Calculated properties

Tc2N (space group P6_3/mmc, no. 194) was studied in rev-vdW-DF2, where its density equals 10.40 g/cm³, its energy above the convex hull of competing phases equals -39 meV per atom and its D(EF) equals 0.49 per eV per atom. Within r2SCAN+rVV10, CaAl2SnAs4 (space group I-42m, no. 121) is found to have a density of 3.98 g/cm³, an energy above the convex hull of competing phases of 155 meV per atom and a cohesive energy of the solid of 3.69 eV per atom. Within r2SCAN, wurtzstannite Cu2HgGeS4 is found to have a density of 5.51 g/cm³, an energy above the convex hull of competing phases of 1 meV per atom and a cohesive energy of the solid of 3.37 eV per atom. As measured, it has a density of 5.526 g/cm³ (wurtz-stannite, 300 K, X-ray). HfTi2C3 (space group Immm, no. 71) was studied in r2SCAN, where its density equals 7.83 g/cm³, its energy above the convex hull of competing phases equals 49 meV per atom, its cohesive energy of the solid equals 7.40 eV per atom and its D(EF) equals 0.13 per eV per atom.